According to PBE, orthorhombic cobalt diselenide [Pnnm, #58] has an electronic DOS in a window of about ±0.2 eV centered on the Fermi energy of 0.745 states/eV per atom, a spin polarization near the Fermi level of -6.23 %, a max. atomic spin moment m_s of 0.406 μ_B, a Drude ħω_p (rms average over x, y and z) of 3.454 eV and an orientation-averaged ρλ product of 14.71 10⁻¹⁶ Ω m².
At the LDA level, Re7Ta3 [P3m1, #156] (pressurized to 2 GPa) shows an electronic DOS in a window of about ±0.2 eV centered on the Fermi energy of 0.926 states/eV per atom.
According to PBE, LaPt2GeSi [Pmm2] has an electronic DOS in a window of about ±0.2 eV centered on the Fermi energy of 0.531 states/eV per atom.
At the LDA level, Al6CuAg [P4/mmm, #123] (+0.8% isotropic strain within the (001) plane) shows an electronic DOS in a window of about ±0.2 eV centered on the Fermi energy of 0.361 states/eV per atom, an elastic strain energy of 1.085 meV per atom and an average in-plane stress (σ_xx + σ_yy)/2 (tensile > 0) of 1.481 GPa.
At the optB88-vdW level, zinc-blende indium bismuthide (remark: doubtful) shows an electronic DOS in a window of about ±0.2 eV centered on the Fermi energy of 0.122 states/eV per atom.
At the PBE level, ordered W0.5Mo0.5 [Cmmm, #65] (-1.2% isotropic strain within the (001) plane) shows an electronic DOS in a window of about ±0.2 eV centered on the Fermi energy of 0.551 states/eV per atom and an average in-plane stress (σ_xx + σ_yy)/2 (tensile > 0) of -5.979 GPa.
According to PBEsol, Co6WTa [P-6m2, #187] (+0.75% isotropic strain within the (11-20) plane) has an electronic DOS in a window of about ±0.2 eV centered on the Fermi energy of 0.965 states/eV per atom, an elastic strain energy of 2.271 meV per atom and an average in-plane stress (σ_xx + σ_yy)/2 (tensile > 0) of 4.131 GPa.
At the PBEsol level, HNiS2 [Cmcm, #63] shows an electronic DOS in a window of about ±0.2 eV centered on the Fermi energy of 0.317 states/eV per atom.